Compound, Case, Functional, Height gain of the SiCl after 128.97 fs [Å], Height gain of the SiCl after 166.37 fs [Å]
"Si0.5Ge0.5(100)-(2×1) fully H-terminated on the dimers, with 1.6 Cl per nm² on former H sites", "recoil ejection of SiCl from the surface, 1.22 nm² cell, 0 K, one simulation of a 8.05 eV kick along the outward normal to the whole SiCl unit, which is anchored by 3 Si-Ge bonds and whose Si sits 1.94 Å below the top atom", r2SCAN molecular dynamics, 3.52, 4.03